* (C4H4N2)(I2) (P-1): r2SCAN+D4 magnetic moment 0.00 μB/atom
* tetragonal ZrIn2 (I41/amd, tetragonal), NSP calculation: GGA-PBE atomic volume 22.6 Å3/atom
* monoclinic Cr2O3 (P21/c, monoclinic): r2SCAN+U magnetic moment 0.00 μB/atom
* cubic CrSbSe (P213, cubic): GGA-PBE mass per unit volume 6.43 g/cc, energy above the convex hull of competing phases 96 meV per atom, E_coh per atom 3.34 eV/atom
* EuIrBi (Pnma): GGA-PBE E_f -0.46 eV/atom
* brownmillerite Ca2MnAlO5: a test of r2SCAN+U's magnetic order (no splitting calculated) mean AM spin splitting at the HSE06 level 0.000 eV
* tetragonal Cu3MnFeS4 (I-42m, tetragonal): r²SCAN computed bandgap 0.27 eV
* elpasolite Cs2NaYCl6: r2SCAN+rVV10 mass per unit volume 3.25 g/cc, energy above the convex hull of competing phases -30 meV per atom, E_coh per atom 4.03 eV/atom
* orthorhombic Na2W5O16 (Fmm2, orthorhombic): r²SCAN magnetic moment 0.00 μB/atom
* hexagonal NbBeB (P63/mmc, hexagonal): r²SCAN elastic shear modulus 220 GPa, elastic modulus 504 GPa
* hexagonal Ba3CrS5 (P63/mcm, hexagonal): r2SCAN+rVV10 atomic volume 24.4 Å3/atom
* monoclinic KLaGeS4 (P21, monoclinic): r²SCAN E_f -1.52 eV/atom
* hexagonal NaLa2PS2 (P63/mmc, hexagonal): r²SCAN magnetic moment 0.00 μB/atom
* Mn4B (I4/mcm): r²SCAN (remark: the magnetic order is undecided) largest local moment 3.71 μ_B, magnetisation μ0M 0.10 T, magnitude of the spin polarisation of the Fermi-level density of states 90 %
* monoclinic K3Bi5O12 (Pm, monoclinic): the learned potential PET-MAD, at its own relaxed structure and not DFT's MLFF-relaxed volume 15.33 Å3/atom, MLIP formation energy of the MLIP-relaxed structure -1.258 eV/atom, energy above hull (E_hull) from relaxation with only a machine learning interatomic potential 33 meV per atom
* monoclinic SrCo(TeO3)2 (P21/c, monoclinic): r2SCAN+U (remark: the magnetic order is undecided) magnetic moment 0.30 μB/atom
* orthorhombic Lu2MnPt2 (Immm, orthorhombic): r²SCAN E_f -1.06 eV/atom
* K3YIr2O9 (P-6m2): r²SCAN computed bandgap 0.81 eV
* monoclinic CsOH·3H2O (Cm, monoclinic): r2SCAN+rVV10 mass per unit volume 2.89 g/cc, energy above the convex hull of competing phases 18 meV per atom, E_coh per atom 3.58 eV/atom
* rhombohedral W2Re2C3 (R-3m, rhombohedral): r²SCAN bulk modulus B 409 GPa
* Li6NICl2 (C2/m): HSE magnetic moment 0.00 μB/atom
* cubic La2Zr2O7 (Fd-3m, cubic): HSE computed bandgap 5.60 eV
* Yb3Pd4Ge4 (Immm): GGA-PBE magnetic moment 0.00 μB/atom
* monoclinic CONS (C2/c, monoclinic): r2SCAN+D4 magnetic moment 0.00 μB/atom